Computed values

brannerite-type magnesium metavanadate / r2SCAN, of the electrons alone, at long wavelengths / Δn 0.381 / real part of the refractive index 2.162
In2BP3O12 (P6_3/m) / r2SCANh, of the electrons alone, at long wavelengths / Δn 0.014 / real part of the refractive index 1.628
barium divanadate (P-1) / r2SCAN, of the electrons alone, at long wavelengths / Δn 0.055 / real part of the refractive index 1.847
HgGa2Se2 (R-3m) / r2SCAN, of the electrons alone, at long wavelengths / Δn 0.176 / real part of the refractive index 2.689
ZnAlSbTe (Pmn2_1) / HSE06, of the electrons alone, at long wavelengths / Δn 0.010 / real part of the refractive index 2.943
Hf3SnO8 (P1) / r2SCAN, of the electrons alone, at long wavelengths / Δn 0.083 / real part of the refractive index 2.112
rhombohedral dysprosium oxide fluoride / r2SCANh, of the electrons alone, at long wavelengths / Δn 0.057 / real part of the refractive index 1.774
Y2CrO6 (I-42m) / r2SCAN+U, of the electrons alone, at long wavelengths / Δn 0.025 / real part of the refractive index 2.014
ordered Sr0.5Ca1.5LaAsO6 (P1) / r2SCANh, of the electrons alone, at long wavelengths / Δn 0.019 / real part of the refractive index 1.944
ordered Hf0.5Ti0.5O2 (P2_12_12) / r2SCANh, of the electrons alone, at long wavelengths / Δn 0.108 / real part of the refractive index 2.273; vs measured: Hf0.5Ti0.5O2 (orthorhombic, Pbcn): refractive index 2.2 (film, at 550 nm, annealed, XPS Hf:Ti 0.38:0.62)
ZnAlPS (R3m) / HSEsol, of the electrons alone, at long wavelengths / Δn 0.006 / real part of the refractive index 2.501
silicon monoselenide (Pnma) / r2SCAN, of the electrons alone, at long wavelengths / Δn 0.413 / real part of the refractive index 3.879
Cd2ZnSe3 (Imm2) / HSEsol, of the electrons alone, at long wavelengths / Δn 0.008 / real part of the refractive index 2.495
Rb2SbB3O8 (P2_1/c) / r2SCANh, of the electrons alone, at long wavelengths / Δn 0.055 / real part of the refractive index 1.630
ordered AgIn0.5Ga0.5O2 (P-3m1) / r2SCANh, of the electrons alone, at long wavelengths / Δn 0.081 / real part of the refractive index 2.233
MgTiN2 (R-3m) / r2SCANh, of the electrons alone, at long wavelengths / Δn 0.696 / real part of the refractive index 2.989
maricite-type AgMnVO4 / HSE06, on the structure from r2SCAN+U, of the electrons alone, at long wavelengths / Δn 0.036 / real part of the refractive index 2.143
ν-dysprosium orthoborate / r2SCAN0, of the electrons alone, at long wavelengths / Δn 0.103 / real part of the refractive index 1.775
Gd2MoO6 (C2/c) / HSE06, on the structure from r2SCAN, of the electrons alone, at long wavelengths / Δn 0.072 / real part of the refractive index 2.052
Cu2BeSnS4 (I-42m) / r2SCAN, of the electrons alone, at long wavelengths / Δn 0.026 / real part of the refractive index 2.975
CaPb3Se4 (Cmmm) / HSEsol, of the electrons alone, at long wavelengths / Δn 0.066 / real part of the refractive index 3.522
magnesium aluminium oxide spinel (Fd-3m) / HSE06, of the electrons alone, at long wavelengths / Δn 0.000 / real part of the refractive index 1.693; vs measured: refractive index 1.72 (mean index)
CaLaFeSnO6 (Pc) / HSE06, on the structure from r2SCAN+U, of the electrons alone, at long wavelengths / Δn 0.016 / real part of the refractive index 2.103
Sr2MgWO6 (I4/m) / r2SCAN, of the electrons alone, at long wavelengths / Δn 0.011 / real part of the refractive index 2.013
Ca2Ge3O8 (C2/m) / r2SCAN, of the electrons alone, at long wavelengths / Δn 0.094 / real part of the refractive index 1.846
ordered CdTe0.25Se0.75 (Pmm2) / B3LYP, of the electrons alone, at long wavelengths / Δn 0.008 / real part of the refractive index 2.597
natrotantite (Na2Ta4O11) / r2SCANh, of the electrons alone, at long wavelengths / Δn 0.061 / real part of the refractive index 2.122
Mg6SiO8 (Fm-3m) / r2SCANh, of the electrons alone, at long wavelengths / Δn 0.000 / real part of the refractive index 1.677
Ag2BeSiS4 (I-4) / r2SCAN, of the electrons alone, at long wavelengths / Δn 0.106 / real part of the refractive index 2.429
Sr2CoSi2O7 (P-421m) / HSE06, on the structure from r2SCAN+U, of the electrons alone, at long wavelengths / Δn 0.023 / real part of the refractive index 1.674; vs measured: refractive index 1.6766 (at 589 nm, greatest principal value)
CdZn4Se5 (I-4m2) / HSEsol, of the electrons alone, at long wavelengths / Δn 0.008 / real part of the refractive index 2.489
Li2MnTi3O8 (P31c) / HSE06, on the structure from r2SCAN+U, of the electrons alone, at long wavelengths / Δn 0.232 / real part of the refractive index 2.074